DFT results

| Formula | Case | Functional | Remark | Initial-state O 1s binding-energy shift (relative to its element's mean in the defect-free film) [eV] | Initial-state O 1s binding-energy shift (relative to the same atom without the defect) [eV] |
|---|---|---|---|---|---|
| InGaZnO4 in the amorphous state | O atom (bonded to 2 Ga and 1 Zn; 3.67 Å from the defect) at interstitial H (charge -1; as H on metal; nearest metals Zn at 1.7 Å, Ga at 1.8 Å, Zn at 2.7 Å, Ga at 2.9 Å and Zn at 3.0 Å) | DFT-r2SCAN | not checked against measurements; a learned potential made the glass; usually not the lowest form at this charge; without the cell's charged background, about 0.2 eV higher per unit of positive charge; with the core hole its sign may differ | -0.32 | -0.31 |